Computed values

With GW (G₀W₀@PBE), we obtain for B3 BeSe a calculated band gap of 3.74 eV. As measured, BeSe (F-43m) has a band gap of 4.2 eV. Calculations on IK [Fm3̄m, no. 225] (3 GPa) with PBE yield a ν_H of 0.352. Experiment gives IK (Fm-3m) at ambient pressure a Poisson's ratio of 0.29 (polycrystal, 298 K). Calculations on C₄TaZr₃ [Pm3̄m, no. 221] with PET-OMAD-S (machine-learned potential) yield a polycrystalline transverse sound velocity of 4.312 km/s and a Debye temperature (elastic) of 617.8 K. With PBEsol, we obtain for CuW [P4/nmm, no. 129] a Debye temperature (elastic) of 303.2 K. Calculations on ordered Sc₀.₂₅Ga₀.₂₅Al₀.₅N [R3m, no. 160] with PET-OMat-S (machine-learned potential) (remark: without LO-TO splitting) yield a highest phonon wavenumber at q = 0 (without LO–TO splitting) of 738 cm-1. With r²SCAN, we obtain for AuHf₂ [I4/mmm, no. 139] (+2.4% (001) biaxial strain) a resistivity–mean free path product in the basal plane of 19.85 10⁻¹⁶ Ω m², a c-axis resistivity–mean free path product of 33.45 10⁻¹⁶ Ω m², a strain energy of 11.02 meV atom⁻¹ and an average in-plane stress (σ_xx + σ_yy)/2 (tensile > 0) of 3.418 GPa. With PBEsol, we obtain for Al₃BN₄ [P4̄3m, no. 215] a calculated band gap of 3.24 eV. With PBEsol, we obtain for wurtzite BP [P63mc] (+2.4% biaxial strain in the (11-20) plane) a calculated band gap of 0.84 eV. In experiments on unstrained BP (adamantine, F-43m), the band gap is 2.0 eV (300 K). Calculations on ordered AlP₀.₇₅As₀.₂₅ [R3m, no. 160] with PBEsol yield an atomic volume of 21.1 Å^3/atom. Calculations on ordered Na₀.₂₅Li₀.₇₅Br [Pm3̄m, no. 221] with SCAN (remark: doubtful: it includes the strain energy of another functional's geometry) yield an E_f of -1.83 eV per atom. With PBEsol, we obtain for Ca₃PbS₄ [Pm3̄m, no. 221] (remark: doubtful) a formation energy referenced to the Fm3̄m phases of CaS and PbS of 11.56 meV atom⁻¹. Calculations on BrKO₃ [R3m, no. 160] with PBEsol+D3(BJ) yield a calculated band gap of 3.12 eV.